DFT results

Sr4Al6O12Te (space group I-43m), gap: HSE06, wavelength: 589, thickness: 500 / HSE06 (with r²SCAN's spin-orbit coupling added) / calculated band gap with spin-orbit coupling 3.58 eV / calculated excess of the least direct gap over the band gap with spin-orbit coupling 0.00 eV